We ran DFT (PBEsol) on a substitutional niobium impurity at the germanium site (Nb(Ge)) in A15 Mo3Ge (substituted fraction x = 1/8) and found that its energy of substitution is 1.45 eV.

When RhPdAs (space group P-62m, #189) is calculated with DFT (PBEsol), the E_form is -0.48 eV atom⁻¹.